## SnS-structured monolayer GeS, at +2% biaxial strain, in a form with the cell's two metals shifted opposite ways, on the polar form's lattice
r2SCAN+rVV10 results
remark: not checked against measurements
energy relative to the polar form: 242.75 meV per 4-atom cell